First-principles data

barium yttrium boride BaYB12 (Fm-3m) by DFT-r2SCAN → Ba 5d partial density of states at the Fermi level per eV per Ba atom 0.097, Y 4d partial density of states at the Fermi level per eV per Y atom 0.38, B 2p partial density of states at the Fermi level per eV per B atom 0.038
intermetallic Fe3Al (R-3m) by DFT-r2SCAN → Fe 3d partial density of states at the Fermi level per eV per Fe atom 0.46, Al 3p partial density of states at the Fermi level per eV per Al atom 0.20
GePPd5 (P4/mmm) by DFT-r2SCAN → Pd 4d partial density of states at the Fermi level per eV per Pd atom 0.29, Ge 4s partial density of states at the Fermi level per eV per Ge atom 0.053, Ge 4p partial density of states at the Fermi level per eV per Ge atom 0.66, P 3p partial density of states at the Fermi level per eV per P atom 0.30
VIr4Ga3 (I4/mmm) by DFT-r2SCAN → V 3d partial density of states at the Fermi level per eV per V atom 0.94, Ir 5d partial density of states at the Fermi level per eV per Ir atom 0.12, Ga 4s partial density of states at the Fermi level per eV per Ga atom 0.016, Ga 4p partial density of states at the Fermi level per eV per Ga atom 0.047
intermetallic La6PdAg (I4/mmm) by DFT-r2SCAN → La 5d partial density of states at the Fermi level per eV per La atom 1.20, La 4f partial density of states at the Fermi level per eV per La atom 0.14, Pd 4d partial density of states at the Fermi level per eV per Pd atom 0.22, Ag 4d partial density of states at the Fermi level per eV per Ag atom 0.082
intermetallic NaMg4Pd5 (P4/mmm) by DFT-r2SCAN → Pd 4d partial density of states at the Fermi level per eV per Pd atom 0.11
intermetallic CaAgSn2 (I4/mmm) by DFT-r2SCAN → Ca 3d partial density of states at the Fermi level per eV per Ca atom 0.22, Ag 4d partial density of states at the Fermi level per eV per Ag atom 0.029, Sn 5s partial density of states at the Fermi level per eV per Sn atom 0.050, Sn 5p partial density of states at the Fermi level per eV per Sn atom 0.28
intermetallic Ca2Y3Pt2 (C2/m) by DFT-r2SCAN → Ca 3d partial density of states at the Fermi level per eV per Ca atom 0.32, Y 4d partial density of states at the Fermi level per eV per Y atom 0.77, Pt 5d partial density of states at the Fermi level per eV per Pt atom 0.087
intermetallic Lu5Mg24 (I-43m) by DFT-r2SCAN → Lu 5d partial density of states at the Fermi level per eV per Lu atom 1.61, Lu 4f partial density of states at the Fermi level per eV per Lu atom 0.001
intermetallic CaHfPd6 (P4/mmm) by DFT-r2SCAN → Ca 3d partial density of states at the Fermi level per eV per Ca atom 0.20, Hf 5d partial density of states at the Fermi level per eV per Hf atom 0.37, Pd 4d partial density of states at the Fermi level per eV per Pd atom 0.30
intermetallic YNi2Al (Pmmn) by DFT-r2SCAN → Y 4d partial density of states at the Fermi level per eV per Y atom 0.61, Ni 3d partial density of states at the Fermi level per eV per Ni atom 0.48, Al 3p partial density of states at the Fermi level per eV per Al atom 0.49
MnAl12 (Im-3) by DFT-r2SCAN → Mn 3d partial density of states at the Fermi level per eV per Mn atom 0.58, Al 3p partial density of states at the Fermi level per eV per Al atom 0.18
lanthanum manganese ruthenium silicide LaMnRuSi2 (I-4m2) by DFT-r2SCAN → La 5d partial density of states at the Fermi level per eV per La atom 0.37, La 4f partial density of states at the Fermi level per eV per La atom 0.047, Mn 3d partial density of states at the Fermi level per eV per Mn atom 0.23, Ru 4d partial density of states at the Fermi level per eV per Ru atom 0.38, Si 3p partial density of states at the Fermi level per eV per Si atom 0.13
LaPd4GaAl2 (R-3m) by DFT-r2SCAN → La 5d partial density of states at the Fermi level per eV per La atom 0.79, La 4f partial density of states at the Fermi level per eV per La atom 0.076, Pd 4d partial density of states at the Fermi level per eV per Pd atom 0.20, Ga 4s partial density of states at the Fermi level per eV per Ga atom 0.069, Ga 4p partial density of states at the Fermi level per eV per Ga atom 0.33, Al 3p partial density of states at the Fermi level per eV per Al atom 0.43
monoclinic C5Nb6 by DFT-r2SCAN → Nb 4d partial density of states at the Fermi level per eV per Nb atom 0.55, C 2p partial density of states at the Fermi level per eV per C atom 0.11
intermetallic Sc2Zr3Ni2 (C2/m) by DFT-r2SCAN → Sc 3d partial density of states at the Fermi level per eV per Sc atom 1.02, Zr 4d partial density of states at the Fermi level per eV per Zr atom 0.99, Ni 3d partial density of states at the Fermi level per eV per Ni atom 0.38
bcc Pt by DFT-r2SCAN → Pt 5d partial density of states at the Fermi level per eV per Pt atom 0.78
intermetallic Ca4NiAg (C2/c) by DFT-r2SCAN → Ca 3d partial density of states at the Fermi level per eV per Ca atom 0.43, Ni 3d partial density of states at the Fermi level per eV per Ni atom 0.25, Ag 4d partial density of states at the Fermi level per eV per Ag atom 0.023
tantalum niobium arsenide TaNb2As (I-4) by DFT-r2SCAN → Ta 5d partial density of states at the Fermi level per eV per Ta atom 0.54, Nb 4d partial density of states at the Fermi level per eV per Nb atom 0.71, As 4s partial density of states at the Fermi level per eV per As atom 0.006, As 4p partial density of states at the Fermi level per eV per As atom 0.064
SnBiSb (P3m1) by r²SCAN+rVV10 → Sn 5s partial density of states at the Fermi level per eV per Sn atom 0.067, Sn 5p partial density of states at the Fermi level per eV per Sn atom 0.44, Bi 6s partial density of states at the Fermi level per eV per Bi atom 0.035, Bi 6p partial density of states at the Fermi level per eV per Bi atom 0.57, Sb 5s partial density of states at the Fermi level per eV per Sb atom 0.065, Sb 5p partial density of states at the Fermi level per eV per Sb atom 0.36
yttrium platinum phosphide YPt7P2 (I4/mmm) by DFT-r2SCAN → Y 4d partial density of states at the Fermi level per eV per Y atom 0.11, Pt 5d partial density of states at the Fermi level per eV per Pt atom 0.29, P 3p partial density of states at the Fermi level per eV per P atom 0.32
intermetallic LaRhAg2 (I4/mmm) by DFT-r2SCAN → La 5d partial density of states at the Fermi level per eV per La atom 0.30, La 4f partial density of states at the Fermi level per eV per La atom 0.033, Rh 4d partial density of states at the Fermi level per eV per Rh atom 0.12, Ag 4d partial density of states at the Fermi level per eV per Ag atom 0.011
AuGeLa4N (Cmcm) by DFT-r2SCAN → La 5d partial density of states at the Fermi level per eV per La atom 0.22, La 4f partial density of states at the Fermi level per eV per La atom 0.016, Au 5d partial density of states at the Fermi level per eV per Au atom 0.028, Ge 4s partial density of states at the Fermi level per eV per Ge atom 0.002, Ge 4p partial density of states at the Fermi level per eV per Ge atom 0.039, N 2p partial density of states at the Fermi level per eV per N atom 0.014
strontium hafnium palladium antimonide Sr2HfPd3Sb4 (P-4m2) by DFT-r2SCAN → Sr 4d partial density of states at the Fermi level per eV per Sr atom 0.26, Hf 5d partial density of states at the Fermi level per eV per Hf atom 1.89, Pd 4d partial density of states at the Fermi level per eV per Pd atom 0.16, Sb 5s partial density of states at the Fermi level per eV per Sb atom 0.022, Sb 5p partial density of states at the Fermi level per eV per Sb atom 0.14